DFT results

gas-phase reaction SiH2(NEt2)2 + NH3 → SiH2(NH2)(NEt2) + HNEt2 by PBE0-D3(BJ) (remark: not checked against measurements) -> ΔH_298K for the reaction 2.2 kJ/mol, reaction entropy at a temperature of 298 K and a pressure of 1 bar 35 J/(mol K)